DFT results

compound	theory	remark	calculated insulator band gap [eV]
a-B0.6Ba0.4O1.11N0.12–Si interface	dielectric-dependent PBE0	a learned potential made the glass; this method failed its lab check	6.513